Simulation summary

Q: What does r²SCAN+rVV10 give for MoCl5 on the (001) face of fluorinated monoclinic HfO2 with 7.6 bridging F/nm² (coverage 0.95 per nm², intact) (remark: one of several forms of this termination; the surface is metastable, as it has a lower form)?
A: The d_min(Cl_ads-Hf_surf) is 2.62 Å, the d_min(Mo_ads-O_surf) is 1.94 Å and the largest change in Mo-Cl bond length on adsorption is 0.232 Å.